First-principles data

one N atom replacing one O atom in amorphous Ga-Zn oxide (Ga:Zn atomic ratio 1:5), at the oxygen site bound to zinc at 1.88 and 1.90 Å and to gallium at 1.98 Å before defect formation by DFT-HSE06 (remark: a learned potential made the glass; not checked against measurements, and a related check on crystals missed; one site in one model; includes a lasting rearrangement of the glass) => (+1/−1) defect level above the top of the valence band 1.96 eV
clean Si0.25Ge0.75(001)-2×1, strained to the lattice of Si (−3.0%), reaction Si2H6(g) → Si2H5* + H* (dissociative adsorption) at the two atoms of one dimer (bare Si and bare Si), 2.36 nm² cell by RPBE//r2SCAN+rVV10 (remark: not checked against measurements; one random arrangement of the alloy) => binding energy before reaction (negative if bound) 0.19 eV, energy of reaction, from isolated reactants to product -1.48 eV
amorphous HfO2 with 6.7 OH per nm², Hf atom (in C11H24HfN3; bonded to 3 N and 5 C, and to 2 O of the surface) of reacted HfCp(NMe2)3 (split into C9H17HfN2 (on O) and C2H7N (with H from the slab, with no bond to the surface)), coverage 0.84 per nm² by r2SCAN ΔSCF on r2SCAN+rVV10 geometries (remark: its lab check passed, but had no case like this; one small patch, and a learned potential made the glass; other products may be lower; less sure for a transition metal in a compound) => Hf 4f7/2 CLS relative to the substrate component -0.58 eV, Hf 4f7/2 BE shift from the substrate line (initial-state part only) -0.47 eV, final-state component of the Hf 4f7/2 CLS (referenced to the substrate line) -0.11 eV
gas-phase SiF₃Br fragmenting into SiF₃ and atomic bromine by r2SCAN-D4//ωB97X-D3(BJ) (remark: not checked against measurements) => bond dissociation energy D_0 4.18 eV
nitrogen ingress at the (111) face of iridium, 10.3 nitrogen adatoms per square nanometer (6 per cell), all left on the surface but the most weakly bound, which moves from its best buried site no deeper than 2.15 Å to its best site 2.15 to 4.3 Å deep by r2SCAN+rVV10 + harmonic transition-state theory on rescaled rev-vdW-DF2 geometries and vibrations (remark: not checked against measurements) => log₁₀(k/s⁻¹) at 200 °C -10.6, log₁₀(k/s⁻¹) at 300 °C -6.5, log₁₀(k/s⁻¹) at 400 °C -3.5
a-InGaZnO (In:Ga:Zn = 1:1:4), Ga atom (bonded to 4 O; 3.23 Å from the defect) at an O vacancy holding one H (charge -1; as H on metal; the missing O was bonded to 1 In, 1 Ga and 2 Zn; nearest metals Zn at 1.6 Å, In at 1.6 Å, Zn at 2.1 Å, Zn at 2.4 Å and Ga at 2.9 Å) by LAK on r2SCAN geometries (remark: such values missed their lab check; a learned potential made the glass; it may ionize in a larger cell; metals trap two of the electrons, and in HSE06 such forms are almost never as stable as charge +1) => ⁷¹Ga quadrupole coupling constant (C_Q) -7.7 MHz
reaction 1/2 [Cu(iPr-amd)]2(g) + 3 AlH3(N(CH3)3)(g) → CuAl2(s) + AlH2(iPr-amd)(g) + 3 N(CH3)3(g) + 7/2 H2(g), iPr-amd: N,N'-diisopropylacetamidinate by r2SCAN+rVV10//rev-vdW-DF2 (remark: this method missed its lab check, putting depositions too far uphill) => reaction energy from total electronic energies -1.63 eV, reaction free energy at 200 °C with each gas at 1 bar -4.29 eV, reaction free energy at 300 °C with each gas at 1 bar -4.80 eV, reaction free energy at 400 °C with each gas at 1 bar -5.31 eV
an isolated pair of neutral Ba and Hg atoms, lowest electronic state found, classical scattering by the repulsive part of the potential, by centre-of-mass energy by scalar-relativistic CCSD(T) (remark: not checked against measurements) => cross section for momentum transfer at an energy of 100 eV 6.13 Å², cross section for momentum transfer at an energy of 300 eV 3.99 Å²
the gas-phase dissociation SnH(NMe2)⁻ → SnH + NMe2⁻ by ωB97M-V//ωB97X-D3(BJ) (remark: not checked against measurements) => energy change on dissociation at 0 K 2.77 eV
cleavage of the Ge–Si bond by HF in water for the Ge(OH)₂F-SiH₃ cluster model of SiGe, 3 added explicit waters, c(etchant) = 1 mol/L, along the associative path by PBE0-D3(BJ)/SMD//B3LYP-D4 (remark: this method missed its lab check) => ΔG of the reactant complex vs. separated reactants (25 °C) 17.9 kJ mol⁻¹, first transition-state Gibbs energy referenced to infinitely separated reactants (germanium–fluorine bond formation and 2 hydrogen transfers, 25 °C) 29.1 kJ mol⁻¹, relative Gibbs energy of the intermediate adduct (25 °C, separated reactants taken as zero) 22.7 kJ mol⁻¹, Gibbs free energy ΔG at 25 °C of the second transition state, in which the Ge–Si bond breaks and H is transferred, referenced to infinitely separated reactants 187.8 kJ mol⁻¹, ΔG of the product complex vs. separated reactants (25 °C) 17.4 kJ mol⁻¹
near-interface oxygen vacancy in a-Al₂O₃/a-InGaZnO₄, layer: amorphous Al₂O₃, distance from interface 2: 4.2 Å, bonded atoms: 3 Al by TASK (remark: one site in one model; one charge is only metastable; the glass itself may hold the carrier; not converged with the cell's size; the same calculation in HSE06 missed its lab check) => (+1/0) charge transition level above the VBM of amorphous InGaZnO₄ 3.10 eV
Zn-Si co-doped h-BN-like AlN (8.33% Zn, 8.33% Si of cation sites), constrained to be planar, epitaxially strained to the (0001) plane of the wurtzite phase at 0% biaxial strain, single Al₄₀Zn₄Si₄N₄₈ SQS by HSE06 on r2SCAN+rVV10 geometries (remark: not checked against measurements) => VBM relative to the wurtzite film's VBM (anion-aligned) 0.92 eV, conduction band minimum relative to that of the wurtzite film, aligned at the anions 0.71 eV
S on O's site near the interface of amorphous Al2O3 on monolayer MoS2, layer: amorphous Al₂O₃, distance from interface 1: 1.0 Å, bonded atoms: 3 Al by HSE06+D3(BJ) (remark: one site in one model; includes a wider rearrangement of the stack; not converged with the cell's size; this method missed its lab check) => trap level Et(+2/0) measured from EV of the MoS₂ monolayer 0.68 eV, transition level below conduction band of monolayer MoS2 (+2/0) 1.44 eV, (+2/0) charge transition level above the VBM of amorphous Al₂O₃ 1.26 eV, (+2/0) charge transition level below the CBM of amorphous Al₂O₃ 4.17 eV
N atom adsorbed on H-terminated Ru(0001) (one H per fcc hollow), at an adsorbate coverage of 0.99 per square nanometre by r2SCAN+rVV10 (remark: at best metastable, as a reacted form is lower in r2SCAN+rVV10; a bond of the surface opens) => shortest N_ads–Ru_surf bond distance 1.95 Å
aqueous [Cu(NH₃)₂]⁺ ion, linear complex, total spin 0 by ωB97M-V/SMD//B3LYP-D4 with 12 explicit outer waters => net intrinsic atomic orbital charge of the outer-sphere water molecules 0.07 e
Al(CH₃)₂Cl(ads) on NiAl(110) with Al/Ni termination by detailed balance with unit sticking on rev-vdW-DF2 (remark: this method missed its lab check on binding energies) => lg(k_des/s⁻¹) at T = 200 °C 5.7, lg(k_des/s⁻¹) at T = 300 °C 7.7, lg(k_des/s⁻¹) at T = 400 °C 9.0
anti-aligned PtSe₂-on-HfSe₂ bilayer in the AbC AcB registry, registry given bottom first, anions in caps, strained to a shared lattice constant a by rev-vdW-DF2 (remark: not checked against measurements) => electrostatic potential step Δφ across the slab (vacuum above minus below) -43.6 mV, interlayer shear mode frequency in the rigid-layer approximation 14.2 cm^-1, wavenumber of the rigid-layer breathing mode 27.5 cm^-1
electron-impact ion-pair formation from gas-phase HOCH₂CH₂OH giving HOCHCH₂OH⁺ and H⁻, parent molecule: ethylene glycol by B2GP-PLYP-D3(BJ)//ωB97X-D3(BJ) (remark: not checked against measurements) => minimum energy thermochemically required for the reaction at 0 K 10.02 eV
diamond cubic silicon, Hf interstitial defect, charge +2, spin 1, about C3v symmetry, nucleus: Si with 4 Si at 2.35 to 2.36 Å, 4.53 Å from the atom with the most spin, mean of 6 alike by DD-PBE0 on HSE06 geometries (remark: the ground state is unsure; the isotropic part lacks core polarization) => isotropic part of the ²⁹Si hyperfine tensor -10.0 MHz, ²⁹Si anisotropic HFCC A_aniso (A∥ = A_iso + 2A_aniso) -0.22 MHz
aqueous conversion of [Nb(O2)2(OH)(H2O)3] (distorted dodecahedral, singlet, ligand bound by 4 O) to [Nb(HO2)(O2)(OH)2(H2O)] (pentagonal bipyramidal, singlet, ligand bound by 3 O and 1 OH, protonated at coordinated O), balanced by liquid water; ligand, in any protonation state: peroxide by r2SCAN-D4/SMD//B3LYP-D4 with no outer waters (remark: not checked against measurements) => standard ΔG at 25 °C -0.6 kJ mol⁻¹
2×1-reconstructed (100) face of germanium with each row consisting of identically oriented OH–Ge–Ge–H dimers, band of the bend of OH bonded to Ge (4 modes per cell) at the reacting site before the step O-H* + HfCl4 → O-HfCl3* + HCl, computational cell 1.3 nm² in area by DFT-PBEsol => intensity-weighted band centre (harmonic) 914 cm^-1
a-InZnO (In:Zn = 1:2), interstitial H (charge 0; as H on metal; nearest metals Zn at 1.7 Å, Zn at 1.8 Å, In at 2.3 Å, In at 2.7 Å and Zn at 3.5 Å) by HSE06 on r2SCAN geometries (remark: not checked against measurements; a learned potential made the glass; this form is never the stable one in HSE06) => RMS field spread σB of the whole In, Ga and H EPR hyperfine pattern about its center of gravity 21.0 mT, standard deviation of the complete electron paramagnetic resonance line shape from hyperfine coupling to all indium, gallium and hydrogen nuclei but the single largest contributor 14.0 mT, spin participation ratio (as a fraction of a cell of about 160 atoms) 0.046
Ga₂Ir (Cmcm, #63), at the r2SCAN equilibrium geometry, lattice constants ordered a < c < b by LAK + Boltzmann transport with a constant relaxation time (remark: the same calculation in r2SCAN missed its lab check on Hall coefficients for a constant mean free path; the mean Hall coefficient's sign depends on the scattering that is assumed; so anisotropic that a polycrystal's value can lie far from the mean) => ordinary RH (B ∥ a, B → 0, 295 K) -6.77 ×10⁻¹⁰ m³/C, ordinary Hall coefficient R0 at 295 K in a weak field parallel to b (negative for electron-like carriers) 3.11 ×10⁻¹⁰ m³/C, ordinary part of the weak-field Hall coefficient at 295 K for H//c (RH < 0 if electron-like) 2.93 ×10⁻¹⁰ m³/C, directional mean of the ordinary Hall coefficient for ωcτ ≪ 1 at 295 K (RH < 0 for electrons) -0.245 ×10⁻¹⁰ m³/C
alpha-gallium(III) nitride, pair made of a H interstitial defect and Si at the Ga position, charge 0, atom: N with 1 Si at 1.93 Å and 3 Ga at 2.00 Å, 1.9 Å from the defect by r2SCAN ΔSCF (remark: such values missed their lab check) => change in nitrogen 1s binding energy from its perfect-crystal value 0.19 eV, initial-state contribution to the N 1s core-level shift relative to the perfect crystal 0.24 eV, final-state term of the N 1s CLS (referenced to the defect-free bulk) -0.05 eV